Simulation summary

[r²SCAN+U, with HSE06's ε∞] pyrochlore Lu₂V₂O₇: ε_s = 150